First-principles data

transition-state theory on r2SCAN+rVV10 (no better than guessing on published processes) predicts that the initial uptake of bis(tert-butylimido)bis(dimethylamido)molybdenum after the inhibitor (dimethylamino)trimethylsilane (100 Pa; a full layer wherever it stays) on bare TiN(100) surface versus an amorphous SiO2 surface with 4.1 OH per nm² (P_prec = 10 Pa) (remark: this method missed its lab check on sticking probabilities; first steps on ideal surfaces, not a film's selectivity; one patch of a glass that a learned potential made; the slab has a lower form; this approach missed its lab check on selectivity; uptake on SiO2 is rough; uptake on TiN(100) may be too high) has a lg of the uptake rate on TiN(100) relative to that on SiO2, at 150 °C of 30.5 and a lg of the uptake rate on TiN(100) relative to that on SiO2, at 250 °C of 27.0.